Calculations on orthorhombic SrCeS3 (Pnma) with DFT-r2SCAN yield a calculated energy gap of 0.83 eV.

With r²SCAN+rVV10, we obtain for orthorhombic PuIBrCl (Imm2) an absolute value of the spin moment μS at the Pu site (SOC included) of 4.57 μB and a total spin magnetic moment with spin-orbit coupling of 4.85 μB per formula unit.

With r²SCAN+rVV10, we obtain for C8H9NO2S (P-1) an elastic stiffness constant C45 of -1.4 GPa, an elastic stiffness constant C46 of 2.5 GPa and an elastic stiffness constant C56 of 0.2 GPa.

With DFT-r2SCAN, we obtain for tetragonal Ba4AmO5 (I4) a Vzz(Ba) of -5.89 ×10²¹ V/m², an asymmetry parameter of the electric field gradient at Ba of 0.75, a Ba quadrupolar coupling constant CQ (absolute value) of 33.6 MHz and a maximum barium nuclear quadrupole resonance (NQR) frequency of 18.3 MHz.